DFT results

Calculations on YCoTeSe (P3m1, No. 156) with PBEsol yield a calculated band gap of 0.00 eV.
With SevenNet-l3i5 (machine-learned potential), we obtain for ordered PtS0.5Se1.5 (Pm, No. 6) (Pm ordering, 42% unlike pairs) (remark: doubtful: it includes the strain energy of another functional's geometry) an energy relative to the P2/m order of 0.872 meV/atom.